Calculated properties

substitutionally H-doped MgZnO2 (Pmc21), H_O on 1.56% of the O sites, 6.6×10²⁰ cm⁻³, ordered alloy, periodic array of neutral dopants, site beside 2 Mg and 2 Zn, at the undoped r2SCAN lattice, site symmetry m, no spin-orbit coupling
functional: LAK on r2SCAN geometries
remark: not checked against measurements; another form is close in energy, and other methods may prefer it
ΔE on doping of the lowest split VBM level: -0.056 eV
spectral weight of the lowest VBM-derived level: 28 %
ΔE on doping of the 2nd-lowest split VBM level: 0.013 eV
SW of the 2nd-lowest VBM sublevel: 61 %

germanium-doped P6₃mc InN with 1.39% substitution on the indium sublattice (4.5×10²⁰ dopant atoms/cm³), regularly spaced neutral dopants, constrained to the pristine r2SCAN cell, no SO coupling
functional: r²SCAN
remark: not checked against measurements
ΔE on doping of the lowest split VBM level: -0.285 eV
spectral weight of the lowest VBM-derived level: 8 %
ΔE on doping of the 2nd-lowest split VBM level: 0.000 eV
SW of the 2nd-lowest VBM sublevel: 90 %

cubic SrTiO3 (Pm-3m) containing 6.2×10²⁰ cm⁻³ substitutional Si on Ti sites (3.7% site fraction), regularly spaced neutral dopants, constrained to the pristine r2SCAN cell, no SO coupling
functional: r²SCAN
remark: not checked against measurements
ΔE on doping of the lowest split VBM level: -0.020 eV
spectral weight of the lowest VBM-derived level: 27 %
ΔE on doping of the 2nd-lowest split VBM level: 0.063 eV
SW of the 2nd-lowest VBM sublevel: 71 %

P-4m2 phase of Si3Ge with manganese substituted for 2.08% of its silicon atoms (7.5×10²⁰ dopants per cm³), chemically ordered alloy, supercell of neutral dopants, mm2 dopant site with 2 Si and 2 Ge nearest neighbors, lattice constants from undoped r2SCAN, SOC not included
functional: r²SCAN
remark: not checked against measurements; another form is close in energy, and other methods may prefer it; its carriers are neither clearly free nor bound; the valence band edge is ill-defined
energy shift on doping of the lowest component of the split valence band maximum in the majority-spin channel: -0.543 eV
share of the majority-spin VBM spectral weight carried by the lowest split level: 18 %
ΔE on doping, 2nd-lowest split VBM level (majority spin): -0.435 eV
majority-spin spectral weight of the second-lowest level of the split valence band edge: 23 %
shift on doping of the third-lowest level into which the valence band edge splits, majority spin: 0.438 eV
share of spectral weight in the third-lowest sublevel of the split VBM, majority spin: 31 %

Zn2SnO4 (P4122), with 12.5% of Zn replaced by Al (3.1 × 10^21 cm^-3), ordered array of neutral impurities, 6 nearest-neighbor O, pure host's r2SCAN lattice, spin-orbit coupling neglected
functional: TASK on r2SCAN geometries
remark: not checked against measurements; the valence band edge is ill-defined
ΔE on doping of the lowest split VBM level: -1.683 eV
spectral weight of the lowest VBM-derived level: 8 %
ΔE on doping of the 2nd-lowest split VBM level: -0.111 eV
SW of the 2nd-lowest VBM sublevel: 47 %
ΔE on doping of the third-lowest level into which the VB edge splits: 0.071 eV
spectral weight of the third-lowest level into which the valence band edge splits: 26 %

cubic SrTiO3 (Pm-3m) with H on 1.23% of the O sites (6.2×10²⁰ cm⁻³), periodic array of neutral dopants, at the undoped r2SCAN lattice, no spin-orbit coupling
functional: TASK on r2SCAN geometries
remark: not checked against measurements
ΔE on doping of the lowest split VBM level: -0.252 eV
spectral weight of the lowest VBM-derived level: 12 %
ΔE on doping of the 2nd-lowest split VBM level: -0.018 eV
SW of the 2nd-lowest VBM sublevel: 84 %

cubic SrTiO3 (Pm-3m) with H on 4.17% of the O sites (2.1×10²¹ cm⁻³), periodic array of neutral dopants, at the undoped r2SCAN lattice, no spin-orbit coupling
functional: LAK on r2SCAN geometries
remark: not checked against measurements
ΔE on doping of the lowest split VBM level: -0.581 eV
spectral weight of the lowest VBM-derived level: 8 %
ΔE on doping of the 2nd-lowest split VBM level: -0.373 eV
SW of the 2nd-lowest VBM sublevel: 9 %
ΔE on doping of the third-lowest level into which the VB edge splits: -0.075 eV
spectral weight of the third-lowest level into which the valence band edge splits: 38 %

GaAs (F-43m) with F on 6.25% of the As sites (1.4×10²¹ cm⁻³), periodically repeated neutral impurities of C2v symmetry, r2SCAN lattice of the pure host, spin-orbit coupling not included
functional: TASK on r2SCAN geometries
remark: not checked against measurements; the host is distorted throughout the cell
ΔE on doping of the lowest split VBM level: -0.301 eV
spectral weight of the lowest VBM-derived level: 48 %
ΔE on doping of the 2nd-lowest split VBM level: 0.048 eV
SW of the 2nd-lowest VBM sublevel: 28 %

cubic SrTiO3 (Pm-3m) with Si on 12.5% of the Ti sites (2.1×10²¹ cm⁻³), periodic array of neutral dopants, at the undoped r2SCAN lattice, no spin-orbit coupling
functional: TASK on r2SCAN geometries
remark: not checked against measurements
ΔE on doping of the lowest split VBM level: 0.001 eV
spectral weight of the lowest VBM-derived level: 27 %
ΔE on doping of the 2nd-lowest split VBM level: 0.171 eV
SW of the 2nd-lowest VBM sublevel: 72 %

heavily doped InGaZnO4 (R3m) in which 1.4×10²¹ manganese atoms per cm³ replace 11.1% of the gallium atoms, crystalline, Ga and Zn in distinct layers, ordered neutral dopants, lattice constants fixed at pristine r2SCAN values, SOC neglected
functional: TASK on r2SCAN geometries
remark: not checked against measurements
energy shift on doping of the lowest component of the split valence band maximum in the majority-spin channel: -0.127 eV
share of the majority-spin VBM spectral weight carried by the lowest split level: 16 %
ΔE on doping, 2nd-lowest split VBM level (majority spin): 0.092 eV
majority-spin spectral weight of the second-lowest level of the split valence band edge: 75 %

GaAs (space group F-43m) doped with Hg to 1.4×10²¹ cm⁻³ (6.25% substitution of Ga), regularly spaced neutral dopants, constrained to the pristine r2SCAN cell, no SO coupling
functional: LAK on r2SCAN geometries
remark: not checked against measurements
ΔE on doping of the lowest split VBM level: -0.749 eV
spectral weight of the lowest VBM-derived level: 12 %
ΔE on doping of the 2nd-lowest split VBM level: 0.262 eV
SW of the 2nd-lowest VBM sublevel: 85 %